Simulation summary

We ran r²SCAN+rVV10 on the (0 1 0) surface plane of AgAsPtS2 (Cmc21) and found that its EA (semi-local DFT) is 4.26 eV and its ionization potential (semilocal DFT) is 4.48 eV.

We ran r2SCAN on antiperovskite NNd3Pb (Pm-3m) and found that its K_0 is 82 GPa.

We ran r2SCAN on AgRbS3Zr (Cmcm) and found that its ρ_calc is 4.35 g/cm³, its formation energy with respect to competing phases is 37 meV atom⁻¹ and its E_coh is 4.38 eV atom⁻¹.

When O6WY2 (P212121) is calculated with r2SCAN, the heat of formation is -3.30 eV atom⁻¹. In the lab, O6WY2 (P2/c) shows a formation enthalpy of -2929 kJ/mol.

We ran r2SCAN on the (0 1 0) surface plane of Ge7Sc3 (Cmmm) (remark: on the Sc side of (010), N next to Sc, H to Ge and Sc) and found that its r2SCAN NH3* dissociation barrier is 1.24 eV, its ΔE‡_diss from NH3(g) (r²SCAN) is 0.27 eV and its transition-state energy E_TS for dissociative adsorption of NH3 (r²SCAN) is 0.273 eV.

We ran r²SCAN+rVV10 on SrSiO3 (P-1) (remark: or more) and found that its hole effective mass in the heaviest direction is 50 mₑ.

When AsGa is calculated with derived from HSE06, and from the study of doping limits (r²SCAN+rVV10, against HSE06's band edges), the separation of the n-type and p-type Fermi-level pinning energies is 2.61 eV.

When Sc5Si3 (P63/mcm) is calculated with r2SCAN, the Wulff shape elongation is 1, the equilibrium morphology flatness is 1.24, the proportion of the equilibrium particle surface occupied by the dominant facet type is 27 %, the surface energy weighted by Wulff facet area fractions is 1.565 J m-2, the nanoparticle formation energy (size 5 nm) is -0.572 eV atom⁻¹ and the sphericity of the equilibrium crystal shape is 0.97.

When Au3O6Pb (C2/m) is calculated with r2SCAN (remark: the magnetic order is undecided), the net magnetization is 0.08 μB per atom.

When HgZn3O4 (Pmn21) is calculated with r2SCAN, the net magnetization is 0.00 μB per atom.

We ran DD-r²SCANH with spin-orbit coupling on AsBe2P3Si2 (C2) and found that its calculated E_g is 1.78 eV.

When BaCu2Te2 (Pnma) is calculated with r2SCAN, the heat of formation is -0.86 eV atom⁻¹.

When Bi2In2Te5 (P-3m1) is calculated with vdW-DF-cx, the heat of formation is -0.20 eV atom⁻¹.

When the (1 2 3) surface plane of AlCo6Fe5 (Immm) is calculated with RPBE, the E_vac − E_F is 4.65 eV.

We ran r2SCAN on AgAu5 (Cm) and found that its heat of formation is -0.03 eV atom⁻¹.

We ran r2SCAN on BaCuFSe (P4/nmm) and found that its ρ_calc is 6.08 g/cm³, its formation energy with respect to competing phases is -26 meV atom⁻¹ and its E_coh is 4.58 eV atom⁻¹.

When BiSe2 (C2/m) is calculated with HSE06, the calculated lowest direct bandgap is 1.20 eV and the calculated band gap in the presence of spin-orbit coupling is 0.65 eV.

When La2O57W19 (P-1) is calculated with r²SCAN+U, the atomic volume is 13.6 Å³ per atom.

We ran r²SCAN+rVV10 on Cu(CO)(HSO4) (P21/c) and found that its ρ_calc is 2.76 g/cm³, its formation energy with respect to competing phases is 145 meV atom⁻¹ and its E_coh is 4.56 eV atom⁻¹.

When the (0001) surface plane of Hf2In2Rh3 (R-3m) is calculated with r2SCAN, the surface energy is 0.87 J m-2.

We ran r2SCAN on ScGa11Si36C36N12 (Cm) and found that its heat of formation is -0.41 eV atom⁻¹.

We ran DD-RSH-CAM with spin-orbit coupling on ordered Sb2Se1.5S1.5 (Pmc21) and found that its calculated smallest vertical gap relative to the band gap E_g, both from DD-RSH-CAM is 0.11 eV.

When BaO2Zn (P3121) is calculated with r2SCAN, the conduction-band density of states effective mass is 0.40 mₑ, the m*_DOS,h is 4.88 mₑ, the minimum CB to CB+1 separation ΔE_min around the CBM is 1.48 eV, the lightest principal electron mass is 0.38 mₑ, the maximum directional electron effective mass is 0.42 mₑ and the abs(E_c↑ − E_c↓) is 0.00 eV.

We ran r2SCAN on the (11-20) surface plane of InPb3Zr5 (P63/mcm) and found that its surface energy is 1.36 J m-2.